Calculated properties

Task: estimate the GGA-PBEsol result for the strontium magnesium titanium oxide SrMg2Ti2O7 (space group Imm2, No. 44) (-2% uniaxial strain along [100]).
Answer: min. optical phonon freq. at Γ (imag. as negative) 67.42 cm^-1, mean electronic dielectric constant ε∞ 4.946 and directionally averaged long-wavelength refractive index 2.224

Task: estimate the GGA-PBEsol result for TaNb intermetallic (space group Fd-3m, No. 227).
Answer: B0 197 GPa

Q: What does r²SCAN give for hawleyite (cadmium sulfide) (+4.5% shear strain between [001] and [110])?
A: The static k value is 9.1.
Experimentally, unstrained CdS (P63mc) has a static permittivity of 9.53 (single crystal, SAW substrate).

Q: What does GGA-PBEsol give for the zirconium rhodium gallium germanide Zr3RhGa3Ge2 (space group P-62m, No. 189) (remark: without LO-TO splitting)?
A: The highest phonon wavenumber at q = 0 (without LO–TO splitting) is 255 cm^-1.

Q: What does SCAN give for Pt2CdGa2 (space group P-3m1)?
A: The calculated bandgap is 0.00 eV.

Q: What does r2SCAN+SOC give for HfTa2Cu intermetallic (space group P4/mmm, No. 123)?
A: The calculated bandgap is 0.00 eV.

Q: What does optB88-vdW give for Mo2Sc4AsTe (space group Cmmm, No. 65)?
A: The average DOS within approximately ±0.2 eV of the Fermi level is 1.117 states/eV per atom.

Task: estimate the HSE12s result for PbS2 (space group Fd-3m).
Answer: calculated bandgap 0.99 eV

Q: What does r²SCAN give for SrAu2AgAl2 intermetallic (space group C2/m, No. 12)?
A: The average DOS within approximately ±0.4 eV of the Fermi level is 0.322 states/eV per atom.

Task: estimate the r2SCAN+rVV10 result for the cesium potassium magnesium selenide CsKMgSe2 (space group I-4m2, No. 119).
Answer: optical transition energy (median) 5.595 eV

Task: estimate the GGA-PBEsol result for the tungsten nitride W3N2 (space group R-3m, No. 166).
Answer: formation enthalpy -0.05 eV per atom

Task: estimate the LDA result for the lithium molybdenum bromide Li2MoBr6 (space group R-3, No. 148).
Answer: average DOS within approximately ±0.2 eV of the Fermi level 0.592 states/eV per atom, electron spin polarization in an energy window around EF 100 % and max. atomic spin moment ms 1.621 μB